1. WMoNi4 in C2/m, no. 12, (100)-oriented surface, 7.6 Å thick film: PBEsol γ_surf 2.9 J/m2
2. K2PtC2 in P-3m1, (11-20) surface, 7.6 Å film: PBEsol γ_surf 0.4 J/m2
3. InGaN2 in P3m1, no. 156, (11-20)-oriented surface, 6.7 Å thick film: PET-MAD-S 1.6+D3(BJ) (machine-learned potential) γ_surf 1.6 J/m2
4. NbW2 in Fmmm, no. 69, (010)-oriented surface, 6.8 Å thick film: MACE-MPA-0 (machine-learned potential) γ_surf 2.9 J/m2
5. Zr2Fe in I4/mcm, (101) surface, 4.2 Å film: SevenNet-0 (machine-learned potential) γ_surf 1.6 J/m2
6. monoclinic silver carbonate, (001)-oriented surface, 4.9 Å thick film: PBEsol γ_surf 0.4 J/m2
7. yttrium tantalate (YTaO4) in I-4m2, no. 119, (100)-oriented surface, 6.0 Å thick film: revPBE γ_surf 0.8 J/m2
8. Ti3CN2 in Immm, (010) surface, 8.5 Å film: MACE-MPA-0 (machine-learned potential) γ_surf 1.7 J/m2
9. Ba3Al2Si2 in Immm, no. 71, (010)-oriented surface, 5.1 Å thick film: PET-OMAD-S (machine-learned potential) γ_surf 0.5 J/m2
10. hafnium oxide (HfO2) in P42/nmc, no. 137, (100)-oriented surface, 3.6 Å thick film: LDA (remark: doubtful: it includes the strain energy of another functional's geometry) γ_surf 1.3 J/m2
11. CrSb2 in Pnnm, (010) surface, 16.9 Å film: PBEsol γ_surf 1.1 J/m2
12. FeMnSSe in R3m, no. 160, (11-20)-oriented surface, 5.2 Å thick film: PBEsol γ_surf 0.8 J/m2
13. PtNiSi2 in Pmc21, no. 26, (010)-oriented surface, 5.9 Å thick film: LDA (remark: doubtful: it includes the strain energy of another functional's geometry) γ_surf 2.4 J/m2
14. dichromium carbide (Cr2C) in P-3m1, no. 164, (10-10)-oriented surface, 12.1 Å thick film: PBEsol (remark: doubtful) γ_surf 3.4 J/m2
15. In2ScAlAs4 in P3m1, (11-20) surface, 6.3 Å film: LDA (remark: doubtful: it includes the strain energy of another functional's geometry) γ_surf 0.7 J/m2
16. Ta5VC6 in C2/m, no. 12, (100)-oriented surface, 6.6 Å thick film: r²SCAN (remark: doubtful: it includes the strain energy of another functional's geometry) γ_surf 1.4 J/m2